First-principles data

BaCu2Zn (Pmmn); r2SCAN; absolute value of eQV_zz/h at the copper nucleus: 36.2 MHz; highest Cu NQR frequency: 18.1 MHz; electric field gradient Vzz at Zn: 7.43 ×10²¹ V/m²; electric field gradient asymmetry η at the zinc nucleus: 0.22; absolute value of eQV_zz/h at the zinc nucleus: 21.9 MHz; highest Zn NQR frequency: 6.51 MHz
Ni4CaGeP2 (P4/mmm); r2SCAN; absolute value of eQV_zz/h at the nickel nucleus: 7.32 MHz; highest Ni NQR frequency: 3.81 MHz; electric field gradient Vzz at Ge: 2.32 ×10²¹ V/m²; electric field gradient asymmetry η at the germanium nucleus: 0.00; absolute value of eQV_zz/h at the germanium nucleus: 11.0 MHz; highest Ge NQR frequency: 1.83 MHz
La2PdAl10 (I4/mmm); r2SCAN; absolute value of eQV_zz/h at the palladium nucleus: 59.0 MHz; highest Pd NQR frequency: 17.7 MHz
LuRbPo2 (R-3m); r2SCAN+rVV10; absolute value of eQV_zz/h at the lutetium nucleus: 26.3 MHz; highest Lu NQR frequency: 5.63 MHz; electric field gradient Vzz at Po: -1.93 ×10²¹ V/m²; electric field gradient asymmetry η at the polonium nucleus: 0.00
Cu4AlS4 (I-42m); r2SCAN; absolute value of eQV_zz/h at the sulfur nucleus: 7.08 MHz; highest S NQR frequency: 3.54 MHz
PdCoTa (Cmcm); r2SCAN; absolute value of eQV_zz/h at the cobalt nucleus: 40.1 MHz; highest Co NQR frequency: 7.74 MHz; electric field gradient Vzz at Pd: 6.62 ×10²¹ V/m²; electric field gradient asymmetry η at the palladium nucleus: 0.38; absolute value of eQV_zz/h at the palladium nucleus: 106 MHz; highest Pd NQR frequency: 30.9 MHz
Ba2ICl3 (P-4m2); r2SCAN+rVV10; absolute value of eQV_zz/h at the iodine nucleus: 54.7 MHz; highest I NQR frequency: 16.4 MHz
LaNi2 (P6/mmm); r2SCAN; absolute value of eQV_zz/h at the nickel nucleus: 4.70 MHz; highest Ni NQR frequency: 2.35 MHz
AuLaSrTe2Se (Cmcm); r2SCAN+rVV10; absolute value of eQV_zz/h at the lanthanum nucleus: 17.6 MHz; highest La NQR frequency: 3.76 MHz; electric field gradient Vzz at Te: 29.2 ×10²¹ V/m²; electric field gradient asymmetry η at the tellurium nucleus: 0.07; electric field gradient Vzz at Se: -16.2 ×10²¹ V/m²; electric field gradient asymmetry η at the selenium nucleus: 0.91
Dion–Jacobson Nb2PrRbO7 (Imma); r2SCAN; absolute value of eQV_zz/h at the niobium nucleus: 31.3 MHz; highest Nb NQR frequency: 5.10 MHz
V2PtSrO8 (P-3m1); r2SCAN; absolute value of eQV_zz/h at the vanadium nucleus: 0.226 MHz; highest V NQR frequency: 0.048 MHz
RhSnSb (P21/c); r2SCAN; absolute value of eQV_zz/h at the antimony nucleus: 230 MHz; highest Sb NQR frequency: 62.4 MHz